Y-Cu-Ag-In compound Y₃CuAg₂In₃ in P-62m, (11-21)-oriented surface
functional: learned potential, on a structure that it relaxed and DFT didn't
machine-learning force field (MLFF) adsorption energy ΔE_ads of N at a geometry relaxed only with the MLFF: -1.10 eV